First-principles data

Crystal; Space group; System; Theory; Remark; Result
Al; Fm-3m, no. 225; suspended 2.35 nm diameter [100]-oriented nanowire, 109 atoms/cell; PBEsol on rescaled r2SCAN geometries; this method missed its lab check on elements' work functions; work function 4.24 eV
+3.0% biaxially strained clean GaN(10-10); -; neutral O atom on N's site, 1.40 nm² simulation cell; r2SCAN+rVV10; includes a rearrangement of the surface; Bader charge of the O atom (in the fourth atomic layer) -1.34 e
threefold-coordinated Si with two O and one Si neighbours and an unpaired dangling bond, near the SiO2/Si(001) interface (model 2); -; 0.9 Å into the amorphous SiO2 from interface 1, total charge 0, reaction: Si• + H2O → Si-OH + H; RPBE; "one path at one site in one model; the bonds that change differ from those named; not checked against measurements"; reverse barrier 0.40 eV
H-elimination step cyclo[CH(O)CHCHCHCHCH]* → cyclo[CCHCH(O)CHCHCH]* + H* on an Ru(10-15) slab; -; -; rev-vdW-DF2; not checked against measurements; reaction energy (each species adsorbed separately) 0.03 eV
aqueous reaction of water with the SiO2 model cluster Si(OSiH3)2Cl-OSiH3 that breaks the Si–O bond; -; in neat water with 3 additional explicit waters, associative route; PBE0-D3(BJ)/SMD//B3LYP-D4; "this method missed its lab check; in ωB97M-V/SMD it lies below a neighboring minimum, so is no barrier from that side"; Gibbs energy of the third transition state relative to the separated reactants (H transfer, 25 °C) 55.6 kJ/mol
Zr-substituted anatase TiO2 (1 Zr on Ti sites per 8 formula units); -; (001)-oriented film under +2% biaxial strain, space group P2; HSE06 on r2SCAN+rVV10 geometries; not checked against measurements; calculated band gap 3.64 eV
amorphous phase of In-Ga-Zn-O with 5:1:6 cation stoichiometry; -; "O atom (neighbours Zn at 1.93 Å (which has 3 O), Zn at 2.03 Å (4 O), In at 2.06 Å (4 O), Zn at 2.15 Å (4 O); 2.59 Å from the defect) at interstitial H (charge -1; as H on metal; nearest metals Zn at 1.7 Å, Zn at 1.7 Å, Zn at 1.8 Å, In at 2.9 Å and Zn at 3.3 Å)"; DFT-r2SCAN; "such values missed their lab check; a learned potential made the glass; usually not the lowest form at this charge; includes a lasting rearrangement of the glass"; "quadrupole coupling C_Q of ¹⁷O -2.24 MHz; field-gradient asymmetry η 0.68"
amorphous phase of In-Ga-Zn-O with 2:2:1 cation stoichiometry; -; O atom (bonded to 1 In, 1 Ga and 1 Zn at 1.83 to 2.11 Å), quenched, defect-free, sample ID 8; DFT-r2SCAN; "such values missed their lab check; a learned potential made the glass"; "quadrupole coupling C_Q of ¹⁷O 3.26 MHz; field-gradient asymmetry η 0.82"
wurtzite Al0.67Sc0.33N alloyed with Gd at 2.08% of the cation sites; -; zero stress, single Al31Sc16GdN48 SQS, homogeneous polarization switching via the nonpolar h-BN-like phase; DFT (LDA); "the same calculation in r2SCAN+rVV10 missed its lab check; real films switch at far lower fields"; "intrinsic coercive field from the path's steepest slope (forward) 8.7 MV/cm; intrinsic coercive field from the path's steepest slope (backward) 9.1 MV/cm"
third transition state in the aqueous cleavage of the Si-O bond of Si(OSiH3)2(OH)-OSiH3 (a cluster model of SiO2) by HF with acetic acid; -; "3 further explicit waters, etchant at 1 mol/L, its parts already together, associative path; at this point: Si-O breaks"; B3LYP-D4/C-PCM; -; "Si-O distance (bond to the leaving group) 2.180 Å; magnitude of the imaginary frequency 89 cm-1"
amorphous SiO2 with 4.1×10¹⁴ OH/cm²; -; "reaction [C5H9O2]* + Ru(tmm)(CO)3 → [C5H9O2]Ru(tmm)(CO)2* + CO (Ru(tmm)(CO)3 = tricarbonyl(trimethylenemethane)ruthenium) at a full inhibitor layer of pivalic acid (bound by tBuCOOH + OH* → C5H9O2* + H2O; 2.8 per nm²), 1.45 nm² periodic slab model"; ωB97M-V//r2SCAN+rVV10; "not checked against measurements; an unconfirmed saddle; one patch of a glass that a learned potential made; the slab has a lower form"; "transition-state energy (relative to the separated reactants) 1.28 eV; activation barrier (from the adsorbed state) 2.01 eV"
(-111)-oriented monoclinic ZrO2 after surface hydroxylation (4.5 × 10¹⁴ OH/cm² in bridging sites); -; "surface O atom (bonded to H and Zr, and to Mo of the adsorbate; 0.8 Å above the adsorbate-free surface's top heavy atom) beside intact adsorbed MoO2Cl2, surface coverage 0.75 nm⁻²"; PBEsol ΔSCF on r2SCAN+rVV10 geometries; "its lab check passed, but had no case like this; a bond of the surface opens"; "core-level O 1s binding energy (from the vacuum level of the adsorbate-free surface, calibrated to one measured line) 536.19 eV; core-level O 1s binding-energy shift (relative to the substrate's own line) 1.36 eV"
a (111) superlattice of perovskite SrTiO3 and SrHfO3; -; 1 and 3 cation planes in turn, stress-free; DFT-PBEsol; not checked against measurements; energy relative to 0.25 perovskite SrTiO3 + 0.75 perovskite SrHfO3 53.8 meV per formula unit
reaction [NiCl2]2(g) + 4 SiH2Cl2(g) → Ni2Si(s) + 3 SiCl4(g) + 4 H2(g); -; -; ωB97M(2) with measured sublimation enthalpies and rev-vdW-DF2's formation energy of the solid; the same calculation in ωB97M-V missed its lab check; reaction enthalpy at 298 K -5.70 eV
wurtzite Al0.67Sc0.33N alloyed with Ga at 16.7% of the cation sites; -; (0001) film, ε_xx = ε_yy = -1%, single SQS cell (Al24Sc16Ga8N48); r2SCAN+rVV10; -; "effective coordination number of Al 4.0; mean bond length of Al 1.898 Å; effective coordination number of Sc 4.0; mean bond length of Sc 2.066 Å; effective coordination number of Ga 4.0; mean bond length of Ga 1.956 Å"
P42/nmc-phase HfO2 whose cation sites are 3.12% Sc and whose anion sites are 1.56% H; -; no applied stress, one SQS realization with cell contents Hf31ScO63H; r2SCAN+rVV10; -; "mean Born effective charge of Sc 3.92 e; mean Born effective charge of Hf 5.27 e; mean Born effective charge of O -2.64 e; mean Born effective charge of H -0.96 e"